Simulation summary

Bi1 In4 Sb3 in I4mm, external pressure of 0.5 GPa by MACE-MPA-0 (machine-learned potential) (remark: without LO-TO splitting) => highest phonon wavenumber at q = 0 (without LO–TO splitting) 140 cm-1
dicalcium stannate in Pbam by AM05 => computed energy band gap 2.97 eV; vs expt.: band gap = 5.05 eV
TeS2 in C2 by rVV10 (remark: doubtful: it relaxed to a cell whose proportions differ from the given one's by over 8%) => computed energy band gap 0.98 eV
O1 Sc6 in P-31m, external pressure of 1.5 GPa by hybrid DFT (HSE06) => volume per atom 20.7 Å³/atom